Simulation summary

LaMg2Au2Zn2 [R-3m] / DFT (r2SCAN) / intraband plasma frequency 5.19 eV / v_F,rms 5.75 ×10⁵ m/s / product of resistivity and mean free path 11.8 ×10⁻¹⁶ Ω m² / lowest free-carrier plasma energy 3.98 eV / max. plasma freq. 5.70 eV / product of bulk resistivity and mean free path (ρ_0λ) along the optimal axis 10.3 ×10⁻¹⁶ Ω m²
monoclinic RbCoInF₆ [C2/c] / r2SCAN+U / electron density-of-states effective mass 0.61 m_0 / effective conduction band density of states (300 K) 1.2e+19 per cm³ / energy difference from the first conduction band to the next with the same spin 1.00 eV / hole effective mass m_h* 8.7 m_0 / valence-band density-of-states effective mass 11 m_0 / valence band effective density of states N_v at 300 K 9.7e+20 per cm³
monoclinic CsRbHgCl₄ [P2₁/m] / r2SCAN+rVV10 / electron density-of-states effective mass 0.60 m_0 / effective conduction band density of states (300 K) 1.2e+19 per cm³ / gap to the next-higher conduction band 0.48 eV / hole effective mass m_h* 1.3 m_0 / valence-band density-of-states effective mass 3.0 m_0 / valence band effective density of states N_v at 300 K 1.3e+20 per cm³
ZnInCrSe4 [Imma] / DFT (r2SCAN) / V/N 22.9 Å^3/atom
monoclinic Rb₂Ni₃F₈ [C2/m] / r2SCAN+U shifted to the HSE06 gap / E_onset (direct absorption, α = 1/μm) 6.38 eV / theoretical absorption threshold measured from the band-gap energy 0.46 eV / E_onset (direct absorption, α = 10/μm) 7.91 eV / direct-transition absorption coefficient α(589 nm) 0.00 per μm / photovoltaic efficiency limit of a 0.5 μm film from direct optical transitions 0.0 %
pyrochlore Lu2Ti2O7 [Fd-3m] / DFT (r2SCAN) / average net Bader charge per Lu atom 2.25 e / average net Bader charge per Ti atom 2.39 e / average net Bader charge per O atom -1.33 e
tetragonal Th₃Al₂ [P4/mbm] / DFT (r2SCAN) / 6d-projected electron count per Th site in the occupied bands 3.0 / normalized first moment of the occupied Th 6d projected density of states about E_F -1.45 eV / 5f-projected electron count per Th site in the occupied bands 0.4 / normalized first moment of the occupied Th 5f projected density of states about E_F -0.85 eV / 3p-projected electron count per Al site in the occupied bands 1.9 / normalized first moment of the occupied Al 3p projected density of states about E_F -1.72 eV
triclinic CsCuFeF₆ [P1] / r2SCAN+U / distance to the convex hull 0.0 meV per atom / volumetric mass density 4.32 g/cm3
triclinic Y₄MgRh₃O₁₂ [P-1] / DFT (r2SCAN) / g(E_F) 0.35 per eV per atom
hexagonal Mn₄GaC₂As [P-6m2] / DFT (r2SCAN) / stiffness matrix element C11 276 GPa / stiffness matrix element C12 87.4 GPa / stiffness matrix element C13 97.6 GPa / stiffness matrix element C33 288 GPa / stiffness matrix element C44 93.7 GPa
rhombohedral Eu₆PoO₁₂ [R-3] / DFT (r2SCAN) / V/N 14.7 Å^3/atom
tetragonal Ba₂HoO₃Cl [P4/nmm] / DFT (r2SCAN) / hole effective mass in the ab plane 1.1 m_0
tetragonal LaYIr₂P₂O₂ [P4mm] / DFT (r2SCAN) / bulk modulus B 128 GPa
C15H13N3O3 [P-1] / r2SCAN+rVV10 shifted to the HSE06 gap / zero-frequency electronic refractive index 1.84 / high-frequency dielectric constant ε_∞ 3.38 / refractive index at 589 nm 1.96 / static electronic birefringence 0.315 / birefringence value (Δn) at λ = 589 nm 0.464 / E_onset (direct absorption, α = 1/μm) 2.48 eV
orthorhombic MgIr₂B₂ [Fddd] / DFT (r2SCAN) / average interband dielectric loss factor ε″ over the 800–2500 nm band 18
trigonal ordered W₀.₇₅Mo₀.₂₅Se₀.₅S₁.₅ [P3m1] / hybrid DFT (HSE06) / theoretical min. direct gap 1.07 eV / theoretical band gap including spin-orbit coupling 0.78 eV / theoretical smallest same-k valence-to-conduction gap with SOC 0.78 eV